Within r²SCAN, Ti2Ni2SnSb [I-42d] is found to have a formation energy per atom of -0.58 eV per atom.
GdAsTe [Pnma] was studied in r2SCAN+rVV10, where its V_zz at the Gd nucleus equals -1.26 ×10²¹ V/m², its EFG asymmetry parameter η at the Gd site equals 0.31, its magnitude of C_Q(Gd) equals 38.6 MHz, its highest Gd NQR frequency equals 19.6 MHz, its V_zz at the As nucleus equals -28.2 ×10²¹ V/m² and its EFG asymmetry parameter η at the As site equals 0.35.
Within r2SCAN+U, Li2SrCoO4 [I-42m] is found to have a valence band edge splitting ΔE_v between spin channels of 0.13 eV and an energy separation between the spin-up and spin-down conduction band minima of 3.36 eV.
Cs2LiAsS4 [Fddd] was studied in r2SCAN+rVV10 shifted to the HSE06 gap, where its long-wavelength limit of the optical refractive index n_∞ equals 1.95, its high-frequency dielectric constant ε_∞ equals 3.80, its optical constant n at 589 nm equals 2.01, its zero-frequency electronic birefringence Δn(0) equals 0.035, its Δn(589 nm) equals 0.036 and its reciprocal dispersive power equals 21.
Within r2SCAN+U+rVV10, NiSO4 (nickel sulfate) [P21/m] is found to have a magnetic moment of 0.00 μ_B/atom.
Within r²SCAN, CaLa3Fe [Pm-3m] is found to have a ratio of absorption cross-section to particle volume for a small sphere suspended in water at wavelengths of 400 to 700 nm of 19 μm²/μm³ and a ratio of absorption cross-section to particle volume for a small sphere suspended in water at wavelengths of 700 to 1350 nm of 6.1 μm²/μm³.
Rb2Cu2PuS4 [C2/m] was studied in r²SCAN, where its magnetic moment equals 0.00 μ_B/atom.
Within r²SCAN, LaPd3Si2 [C2/m] is found to have an average QTAIM charge of La of 1.60 e, an average QTAIM charge of Pd of -0.66 e and an average QTAIM charge of Si of 0.19 e.
SrMgIn [P4/nmm] was studied in r²SCAN, where its ω_p equals 3.78 eV, its Fermi-surface rms average of v_F equals 5.56 ×10⁵ m/s, its figure of merit ρ_0λ equals 20.1 ×10⁻¹⁶ Ω m², its minimum plasma frequency equals 1.88 eV, its ω_p,max equals 4.44 eV and its resistivity × MFP along the best axis equals 14.7 ×10⁻¹⁶ Ω m².
Within r2SCAN+rVV10, Rb4Ce3US8 [R-3m] is found to have a Rb 4p electron count per atom (filled states) of 6.0, an occupied Rb 4p band center relative to the valence band maximum of -12.29 eV, a Ce 5d electron count per atom (filled states) of 1.7, a Ce 4f electron count per atom (filled states) of 1.2, an occupied Ce 4f band center relative to the valence band maximum of -0.69 eV and a U 6d electron count per atom (filled states) of 1.9.
OsOF5 [Pna21] was studied in r2SCAN+rVV10, where its V_zz at the O nucleus equals -8.58 ×10²¹ V/m², its EFG asymmetry parameter η at the O site equals 0.01, its magnitude of C_Q(O) equals 5.31 MHz and its highest O NQR frequency equals 1.59 MHz.
Within r2SCAN+rVV10, C6H14ClNO6 [P21] is found to have an effective electron mass in the b direction of 8.3 m_0 and an electron m* (∥ a) of 12 m_0.
Al2TeO6 [Pnnm] was studied in r²SCAN, where its V_zz at the Al nucleus equals 1.12 ×10²¹ V/m², its EFG asymmetry parameter η at the Al site equals 0.48, its magnitude of C_Q(Al) equals 3.95 MHz, its highest Al NQR frequency equals 1.14 MHz, its V_zz at the Te nucleus equals -9.93 ×10²¹ V/m² and its EFG asymmetry parameter η at the Te site equals 0.37.
Within r²SCAN, Ir2HfSi [Cmcm] is found to have an ε_2 at 3 eV excluding the intraband (Drude) term of 17 and an ε_2 at 5 eV excluding the intraband (Drude) term of 11.
Mn2AlC [P63/mmc] was studied in r²SCAN, where its NN Mn–C separation equals 1.98 angstrom and its NN Mn–Al separation equals 2.68 angstrom.
SrGa2I4 [C2/m] was studied in r2SCAN+rVV10 shifted to the HSE06 gap, where its index of refraction at 589 nm almost perpendicular to the ab-plane equals 2.34, its refractive index at 589 nm for light polarized along b equals 2.38 and its refractive index at 589 nm for light polarized at 9° to a equals 2.39.
Rh5PdIn6 [Cmmm] was studied in r²SCAN, where its unscreened free-carrier plasma energy ħω_p equals 4.84 eV, its lowest of the three principal unscreened plasma energies equals 4.29 eV, its lowest-energy plasmon equals 12.16 eV, its localised surface plasmon Q factor (−ε_1/ε_2) for 633 nm light equals 0.07, its solar absorptance α_s (opaque) equals 44 % and its VLT (10 nm film) equals 36 %.
Within r²SCAN, CsSi2P3 [C2/c] is found to have a volume of 24.6 Å³ per atom.
Within r²SCAN, Ba2IrPt3Sb4 [P-4m2] is found to have a formation energy per atom of -0.79 eV per atom.
Within r2SCAN+rVV10 shifted to the HSE06 gap, KLiTlBr3 [P21/m] is found to have a n(589 nm) at 20° from c of 1.81, a refractive index at 589 nm for light polarized along b of 1.83 and a refractive index at 589 nm for light polarized at 25° to a of 1.87.
MgZrRhZn [F-43m] was studied in r²SCAN, where its mean Bader atomic volume of magnesium equals 5.6 Å³, its mean Bader atomic volume of zirconium equals 14.6 Å³, its mean Bader atomic volume of rhodium equals 27.3 Å³ and its mean Bader atomic volume of zinc equals 19.8 Å³.
Within r2SCAN+U, K4Np3MoO12 [C2/m] is found to have a distance to the convex hull of 123 meV per atom and a crystal density of 6.44 g/cc.
Within r²SCAN, SrAgAu2In [I-4m2] is found to have a ρλ figure of merit along the worst transport axis of 20.0 ×10⁻¹⁶ Ω m².
CdAsBr [P21/m] was studied in r2SCAN+rVV10, where its V_zz at the Cd nucleus equals -12.7 ×10²¹ V/m², its EFG asymmetry parameter η at the Cd site equals 0.02, its V_zz at the As nucleus equals -22.4 ×10²¹ V/m², its EFG asymmetry parameter η at the As site equals 0.56, its magnitude of C_Q(As) equals 169 MHz and its highest As NQR frequency equals 88.6 MHz.
RhCu6 [R-3m] was studied in r²SCAN, where its N_4d(E_F) of Rh in states/(eV·Rh atom) equals 0.69 and its N_3d(E_F) of Cu in states/(eV·Cu atom) equals 0.10.
Within HSE06, Mg2Rh3O8 [C2/m] is found to have a theoretical band-gap energy of 0.68 eV.
LaRh3GaB [Cmcm] was studied in r²SCAN, where its volume equals 17.1 Å³ per atom.
Sr3Zn2Ga3 [Cmcm] was studied in r²SCAN, where its ω_p equals 2.79 eV, its Fermi-surface rms average of v_F equals 3.52 ×10⁵ m/s, its figure of merit ρ_0λ equals 25.1 ×10⁻¹⁶ Ω m², its minimum plasma frequency equals 2.19 eV, its ω_p,max equals 3.63 eV and its resistivity × MFP along the best axis equals 16.0 ×10⁻¹⁶ Ω m².
Zr4GaC2Bi [P-6m2] was studied in r²SCAN, where its 450 nm reflectance equals 40 %, its 550 nm reflectance equals 51 %, its 633 nm reflectance equals 52 % and its 650 nm reflectance equals 54 %.
Cs3VS4 [Pnma] was studied in r2SCAN+rVV10, where its Cs 5p electron count per atom (filled states) equals 6.0, its occupied Cs 5p band center relative to the valence band maximum equals -7.44 eV, its V 3d electron count per atom (filled states) equals 3.7, its occupied V 3d band center relative to the valence band maximum equals -1.90 eV, its S 3p electron count per atom (filled states) equals 4.9 and its occupied S 3p band center relative to the valence band maximum equals -1.31 eV.
Within r²SCAN, NbPd3 [P63/mmc] is found to have a lightness in the CIE L*a*b* color space of 83, a colour parameter a* of 1, a CIELAB b* of 0.00 and a C* of 1.
Pt3Zn7 [C2/m] was studied in r²SCAN, where its NN Pt–Zn separation equals 2.62 angstrom and its closest Zn–Zn contact distance equals 2.67 angstrom.